Computed values

PBEsol predicts that CTi2V in P63/mmc has a formation energy per atom of -0.34 eV per atom. r2SCAN+SOC gives SZr3 in Cmcm (remark: doubtful: it includes the strain energy of another functional's geometry) a formation energy per atom of -0.93 eV per atom. HSE06 gives B4Mo2Zr in Immm (remark: doubtful: it includes the strain energy of another functional's geometry) a formation energy per atom of -0.71 eV per atom. LDA predicts that MoSSe in Pnnm (remark: doubtful: it includes the strain energy of another functional's geometry) has a formation energy per atom of -0.91 eV per atom. rMS-RPBEl gives Mo2Nb6Ta3Ti in Immm (remark: doubtful: it includes the strain energy of another functional's geometry) a formation energy per atom of -0.03 eV per atom. PET-OMAD-S (machine-learned potential) predicts that S8Sn6Te in Cm (remark: doubtful: it includes the strain energy of another functional's geometry) has a formation energy per atom of -0.40 eV per atom. MS1 predicts that AgCuHfIn in F-43m (remark: doubtful: it includes the strain energy of another functional's geometry) has a formation energy per atom of -0.16 eV per atom. HSE06 predicts that Fe4Ge2Zr in P42/mnm (remark: doubtful) has a formation energy per atom of -0.25 eV per atom.